{"compound": "TiV7", "space_group": "R-3m", "method": "r2SCAN meta-GGA", "formation energy [eV per atom]": 0.0}
{"compound": "alpha-BaCu4S3", "method": "r2SCAN meta-GGA", "formation energy [eV per atom]": -0.8}
{"compound": "Sm3GaO6", "space_group": "Cmc21", "method": "r2SCAN meta-GGA", "formation energy [eV per atom]": -3.4}
{"compound": "LaMg4Ni2", "space_group": "I4/mmm", "method": "r2SCAN meta-GGA", "formation energy [eV per atom]": 0.1}
{"compound": "Rb2HgSnS4", "space_group": "C2", "method": "r2SCAN+rVV10", "formation energy [eV per atom]": -0.9}
{"compound": "BaPtAs2", "space_group": "Cmcm", "method": "r2SCAN+rVV10", "formation energy [eV per atom]": -1.0}
{"compound": "Cs3InO3", "space_group": "P21/c", "method": "r2SCAN meta-GGA", "formation energy [eV per atom]": -1.5}
{"compound": "ZnGa2GeN4", "space_group": "I-42m", "method": "r2SCAN+rVV10", "formation energy [eV per atom]": -0.5}
{"compound": "Na4OBr2", "space_group": "I4/mmm", "method": "r2SCAN meta-GGA", "formation energy [eV per atom]": -1.6}
{"compound": "LiAlAs2O7", "space_group": "C2", "method": "r2SCAN+rVV10", "formation energy [eV per atom]": -2.0}
{"compound": "Th2Cu2Pb", "space_group": "P4/mbm", "method": "r2SCAN meta-GGA", "formation energy [eV per atom]": -0.3}
{"compound": "perovskite MnVO3", "method": "r2SCAN+U", "formation energy [eV per atom]": -2.3}